Computed values

r2SCAN predicts that the H interstitial in MgZr2TiN4 in P42/mmc has a binding energy of one added H atom of -1.53 eV, a volume that one added H atom takes up of 4.5 Å³ and a change of the cell's net moment with one H atom added of 0.00 μB. r2SCAN predicts that the H interstitial in Co2IrPd5Pt2 in P4/mmm has a binding energy of one added H atom of 0.02 eV, a volume that one added H atom takes up of 3.5 Å³, a change of the cell's net moment with one H atom added of -1.06 μB and a net moment lost on adding one H atom of 1.06 μB.